## Sc6Se5 in C2/m, (0 1 0) face, d_slab = 11.3 Å
DFT-PBEsol results
surface energy: 0.96 J/m²

## Li4Os4PbSn3V4 in P-43m
DFT-r2SCAN results
volume: 15.0 Å³/atom